Computed values

When the ligand transfer F* + Hacac → acac* + HF, which hands acac to the added Zr atom (originally bonded to 6 F) on β-ZrF4(100) with one added ZrF4 unit (1.54 nm² cell) is calculated with r2SCAN+rVV10 (remark: the saddle may be that of another motion), the O-Zr separation at the saddle point (bond formed in the reaction) is 2.07 Å, the H-F separation at the saddle point (bond formed in the reaction) is 0.93 Å, the H-O separation at the saddle point (bond broken in the reaction) is 2.35 Å, the F-Zr separation at the saddle point (bond broken in the reaction) is 2.43 Å and the lower bound on the imaginary-mode wavenumber of the transition state is 334 cm^-1.